First-principles data

| compound | system | functional | Bader charge of the reacting Mo atom at the transition state [e] | Bader charge of the reacting C atom at the transition state [e] | Bader charge of the reacting H atom at the transition state [e] |
|---|---|---|---|---|---|
| pristine Mo(110) | reaction BuCHCH2 → C6H11* + H* (by C-H scission; BuCHCH2 = 1-hexene), slab cell with a surface area of 1.12 nm² | r2SCAN+rVV10 | 0.28 | -0.51 | -0.18 |